unfunctionalized hexagonal La2O3(0001), ligand transfer O* + SF4 → O-SF3* + F*, which hands F to a top La atom (originally bonded to 6 O), 1.20 nm² cell / r²SCAN+rVV10 / Bader charge of the reacting La atom at the transition state: 2.12 e / Bader charge of the reacting O atom at the transition state: -1.29 e / Bader charge of the reacting S atom at the transition state: 2.28 e / Bader charge of the reacting F atom at the transition state: -0.68 e